Calculated properties

Crystal; Space group; Functional; Result
CsAgPb2Cl7; I-4m2; r²SCAN+rVV10; "⟨V_Bader⟩(Cs) 39.4 Å3; ⟨V_Bader⟩(Ag) 19.2 Å3; ⟨V_Bader⟩(Pb) 21.3 Å3; ⟨V_Bader⟩(Cl) 32.0 Å3"
Li8TiO6; P6_3cm; r2SCAN; "⟨V_Bader⟩(Li) 3.0 Å3; ⟨V_Bader⟩(Ti) 8.2 Å3; ⟨V_Bader⟩(O) 18.2 Å3"
PdPtZn; Cmmm; r2SCAN; "⟨V_Bader⟩(Pd) 15.2 Å3; ⟨V_Bader⟩(Pt) 17.7 Å3; ⟨V_Bader⟩(Zn) 10.2 Å3"
Ti5TaC6; C2/m; r2SCAN; "⟨V_Bader⟩(Ti) 7.8 Å3; ⟨V_Bader⟩(Ta) 10.4 Å3; ⟨V_Bader⟩(C) 12.4 Å3"
IrAuSn2; P-3m1; r2SCAN; "⟨V_Bader⟩(Ir) 21.9 Å3; ⟨V_Bader⟩(Au) 23.4 Å3; ⟨V_Bader⟩(Sn) 19.3 Å3"
NaCa2ReO6; P2_1/c; r2SCAN; "⟨V_Bader⟩(Na) 7.5 Å3; ⟨V_Bader⟩(Ca) 11.8 Å3; ⟨V_Bader⟩(Re) 8.4 Å3; ⟨V_Bader⟩(O) 14.1 Å3"
La2PtGe6; C2/m; r2SCAN; "⟨V_Bader⟩(La) 21.9 Å3; ⟨V_Bader⟩(Pt) 23.1 Å3; ⟨V_Bader⟩(Ge) 21.4 Å3"
BaCaAu2Ge2; P-3m1; r2SCAN; "⟨V_Bader⟩(Ba) 28.0 Å3; ⟨V_Bader⟩(Ca) 12.6 Å3; ⟨V_Bader⟩(Au) 28.4 Å3; ⟨V_Bader⟩(Ge) 23.9 Å3"
WNi4Rh; C2/m; r2SCAN; "⟨V_Bader⟩(W) 13.6 Å3; ⟨V_Bader⟩(Ni) 10.8 Å3; ⟨V_Bader⟩(Rh) 14.4 Å3"
ScNbRu2; Fm-3m; r2SCAN; "⟨V_Bader⟩(Sc) 9.4 Å3; ⟨V_Bader⟩(Nb) 13.9 Å3; ⟨V_Bader⟩(Ru) 20.2 Å3"
Mg5Pd6Sb; Cmmm; r2SCAN; "⟨V_Bader⟩(Mg) 5.6 Å3; ⟨V_Bader⟩(Pd) 24.3 Å3; ⟨V_Bader⟩(Sb) 20.1 Å3"
La2Ir2In; C2/c; r2SCAN; "⟨V_Bader⟩(La) 22.1 Å3; ⟨V_Bader⟩(Ir) 25.9 Å3; ⟨V_Bader⟩(In) 23.3 Å3"